amorphous InGaZnO4, O atom (bonded to 3 In and 1 Ga; 3.16 Å from the defect) at interstitial H (charge +1; as a hydroxyl; nearest metals Ga at 2.5 Å, Ga at 2.6 Å, In at 2.6 Å, Ga at 2.9 Å and Zn at 3.1 Å); r2SCAN meta-GGA (remark: such values missed their lab check; a learned potential made the glass); ¹⁷O quadrupole coupling constant (C_Q) 3.61 MHz; EFG tensor asymmetry 0.37